Computed values

## SiO adsorbed on O-precovered Mo(110) with 10.7 O atoms per nm², in-plane cell area 1.12 nm²
RPBE//rev-vdW-DF2 results
remark: the same calculation in rev-vdW-DF2 missed its lab check on clean surfaces; the layer has a lower arrangement that the search missed
adsorption energy (negative if bound): -1.97 eV
change in adsorption energy from the clean surface (positive if weaker): 0.73 eV

## GaEt3 adsorbed on amorphous Al2O3 with 7.2 OH per nm², molecularly adsorbed at 0.90 per nm²
RPBE-D3//r²SCAN+rVV10 results
remark: not checked against measurements; one small patch, and a learned potential made the glass; the surface is metastable, as it has a lower form
adsorption energy (negative if bound): -1.25 eV